{"compound": "Y2NiFeO6", "space_group": "P21/c", "method": "r2SCAN meta-GGA", "maximum altermagnetic spin splitting [eV]": 0.31, "average altermagnetic (AM) splitting of opposite-spin bands [eV]": 0.054, "energy of the lowest non-altermagnetic order relative to the lowest altermagnetic order [meV per magnetic atom]": 0.0}
{"compound": "BaMnRuH6", "space_group": "Cc", "method": "r2SCAN meta-GGA", "magnetic moment [μB/atom]": 0.00}
{"compound": "ferrous sulfide", "space_group": "P321", "method": "a study of an altermagnet's splitting in HSE06 (with r²SCAN's k-mesh correction)", "mean AM spin splitting at the HSE06 level [eV]": 0.061}
{"compound": "CsFe2F6", "space_group": "Imma", "method": "r²SCAN+rVV10", "magnetic moment [μB/atom]": 0.00}